DFT results

Calculations on L12-ordered NiPd3 with SevenNet-0 (machine-learned potential) (remark: without LO-TO splitting) yield a top zone-centre optical mode of 197 cm-1.